First-principles data

compound & symmetry & case & functional & remark & result \\
\hline
HCOO adsorbed on the Rh(211) surface with 1.7 preadsorbed acetylacetonate ligands per nm² & - & 1.78 nm² cell, acac: acetylacetonate & r2SCAN+rVV10//rev-vdW-DF2 & the same calculation in rev-vdW-DF2 missed its lab check on clean surfaces; the slab's lower magnetic state isn't used; the clean surface's cell may differ in width & adsorption energy penalty vs. the clean surface (positive = weaker binding) 0.01 eV \\
adsorbed Ti monomer on Pt(111) stretched biaxially by 3% & - & - & GGA-PBEsol & the same calculation in r2SCAN+rVV10 missed its lab check on metal adatoms & adatom adsorption energy, E$_{ads}$ = E(slab+atom) − E(slab) − E(atom) -7.712 eV \\
transition state of the gas-phase ligand exchange WH2Cp2 + BCl3 → WHCp2Cl + BHCl2 & - & singlet-state reaction & ωB97X-D3(BJ) & - & d(W–H) of the breaking bond 2.30 Å; W–H Mayer BO (bond being broken) 0.19; d(B–Cl) of the breaking bond 1.90 Å; B–Cl Mayer BO (bond being broken) 0.93; r(W–Cl) for the bond being formed 3.04 Å; Mayer bond order between the bond-forming W and Cl atoms 0.31 \\
quartz-type germania & - & Al atom occupying a Ge lattice site complexed with a Hf atom occupying a Ge lattice site, charge 0, spin 1/2, about C1 symmetry, nucleus: Ge with 4 O at 1.73 to 1.75 Å, 3.62 Å from the atom with the most spin & DD-PBE0 on HSE06 geometries & HSE06, which gave the structure, may spread the hole too far; the isotropic part lacks core polarization & isotropic ⁷³Ge hyperfine constant 5.98 MHz; ⁷³Ge dipolar hyperfine constant T (A∥ = a$_{iso}$ + 2T) -0.11 MHz \\
diamond cubic silicon & - & As substitutional complexed with the Si self-interstitial, spin state with total moment 1 μB for defect charge 0 and 0 μB for defect charge -1 & HSE & it has rearranged away from the named sites; such values missed their lab check & Franck–Condon relaxation energy in charge state 0 after a vertical transition from charge state -1 0.15 eV; Franck–Condon relaxation energy in charge state -1 after a vertical transition from charge state 0 0.11 eV \\
NbAs & I41md & free-standing 2.95 nm thick (001) film, 20 atomic layers, unlike faces with the top one Nb-terminated, 300 K, current along the less conductive in-plane <100> axis & PBEsol on rescaled r2SCAN geometries & not checked against measurements & ballistic-limit G/W (chemical potential shift Δμ = -0.2 eV) 13.1 G₀/nm; ballistic-limit G/W (chemical potential shift Δμ = -0.1 eV) 11.4 G₀/nm; ballistic-limit G/W (chemical potential shift Δμ = +0.1 eV) 6.59 G₀/nm; ballistic-limit G/W (chemical potential shift Δμ = +0.2 eV) 6.31 G₀/nm \\
α-gallium(III) oxide & R$\bar{3}$c, #167 & P atom occupying an O lattice site, net charge +5, off-centre P in the optimised geometry, akin to an interstitial with an adjacent vacancy & GGA-PBEsol & - & P–O distance for the 2 nearest O atoms among the neighbors of P and of its initial site 1.56 Å; P–O stretching force constant for the 2 nearest O atoms among the neighbors of P and of its initial site 31.5 eV/Å²; P–Ga distance for the 2 nearest Ga atoms among the neighbors of P and of its initial site 2.97 Å; P–Ga stretching force constant for the 2 nearest Ga atoms among the neighbors of P and of its initial site 2.5 eV/Å²; P–Ga distance (3rd to 4th nearest Ga among the neighbors of P and of its initial site) 3.04 Å; P–Ga bond-stretching force constant (3rd to 4th closest Ga atoms among the neighbours of P and of its original site) 1.5 eV/Å² \\
H interstitial near where Al$_2$SiO$_5$ meets the (0001) face of GaN & - & depth 5.0 Å in amorphous Al$_2$SiO$_5$ from interface 1 (Ga-polar (0001) GaN/a-Al$_2$SiO$_5$), q = +1: bonded to 1 O, q = -1: bonded to 1 Si & HSE & one site in one model; one charge is only metastable; this method missed its lab check & +1/-1 CTL relative to the GaN VBM 3.26 eV; E$_c$ − E(+1/-1), GaN -0.05 eV; E(+1/-1) − E$_V$, with E$_V$ of amorphous Al$_2$SiO$_5$ 4.12 eV; E$_c$ − E(+1/-1), amorphous Al$_2$SiO$_5$ 1.60 eV \\
bixbyite yttria & - & Sn atom occupying an Y lattice site, charge -2, spin 1/2, on the Y site with 6 O at a mean 2.28 Å, about C3 symmetry, nucleus: Y with 6 O at 2.21 to 2.36 Å, 3.56 Å from the atom with the most spin, mean of 3 alike & HSE & this charge is never the stable one; the isotropic part lacks core polarization & ⁸⁹Y HFC principal value (smallest in magnitude) -3.63 MHz; intermediate-magnitude principal component of A(⁸⁹Y) -4.03 MHz; ⁸⁹Y hyperfine A-tensor eigenvalue of largest magnitude -8.33 MHz \\
MgZnSe$_2$ & P$\bar{4}$m2, #115 & Mo atom occupying a Mg lattice site, ordered alloy & DD-RSH-CAM & - & zero-phonon line energy E$_{ZPL}$ for capture of a hole by the defect with charge 0 2.05 eV; structural relaxation energy after a defect of charge 0 captures a hole 0.44 eV; mean phonon energy of the q → q + 1 hole-capture transition with q = 0 24 meV; Huang–Rhys factor S (lower bound, hole capture, q = 0) 18.1; classical nonradiative hole-trapping barrier (defect charge 0 before capture) 1.50 eV; emission peak energy for radiative hole capture in charge state 0 1.61 eV \\
monoclinic zirconium dioxide & - & Cl atom occupying an O lattice site complexed with a missing Zr atom, charge -1, on the O site with 3 Zr at 2.05 to 2.16 Å, atom: Cl with 1 O at 1.67 Å and 2 Zr at 2.94 to 3.25 Å, part of the defect & PBEsol ΔSCF on r2SCAN geometries & such values missed their lab check, which had only other elements & Cl 2p BE shift referenced to the chlorine-on-oxygen defect with charge +1 0.67 eV \\
iodine adatom on Si-terminated MoSi$_2$(112) (tetragonal) bearing 1.8 preadsorbed C$_6$H$_6$ groups per square nanometre & - & periodic surface cell of 1.65 square nanometres & r2SCAN+rVV10//rev-vdW-DF2 & the same calculation in rev-vdW-DF2 missed its lab check on clean surfaces; an adsorbed state may be short-lived & E$_{ads}$ (negative if bound) -2.62 eV \\
EtSH adsorbed on fluorinated α-Al2O3(0001), with 5.1 terminal F and 5.1 bridging F per nm² & - & molecular adsorption, coverage 0.73 nm⁻² & r2SCAN+rVV10 & not checked against measurements & adsorption energy E$_{ads}$ (negative = exothermic) -1.06 eV \\
SiO$_2$(101) (α-cristobalite, 4.9 single silanols/nm²) & - & band of the O-H stretch of weakly hydrogen-bonded OH bonded to Si (one mode per cell) at the reacting site after the step O-MoCl4* + H2S → O-MoCl3(SH)* + HCl (earlier: MoCl5 binds at O-H and loses Cl as HCl), slab model with a cell area of 1.6 nm² & r2SCAN+rVV10 & the product may have lower forms & mean internuclear distance r of the bonds taking part in the stretch 0.969 Å; axial component of the bond's Cartesian interatomic force constant 46.8 eV/Å²; H-bond contact distance between H and O 2.27 Å \\
amorphous gallium-zinc oxide (2:1 Ga:Zn) & - & O atom (bonded to 2 Ga and 1 Zn; 2.58 Å from the defect) at an O vacancy holding two H (charge 0; as two H on metals; the missing O was bonded to 2 Ga and 1 Zn; nearest metals Ga at 1.7 Å, Zn at 1.8 Å, Ga at 2.1 Å, Ga at 3.0 Å and Ga at 3.3 Å) & r²SCAN & not checked against measurements; a learned potential made the glass; with the core hole its sign may differ & initial-state oxygen 1s core-electron binding energy minus its mean value in the film without defects -0.23 eV; initial-state chemical shift of the O 1s XPS binding energy from the same atom's defect-free value -0.10 eV \\
clean (100) surface of TiN & - & one impact of a neutral 25 eV Cl atom, incident along the normal, aimed at a point 0.1 Å from the highest Ti atom, on a line that passes 0.10 Å from Ti 0.2 Å below the top and 0.10 Å from N 2.2 Å below the top, slab at 0 K, at the moment of the greatest force on the projectile & r²SCAN & not checked against measurements; one trajectory, not a mean & system potential energy measured from that of the unperturbed target and the free projectile 16.46 eV \\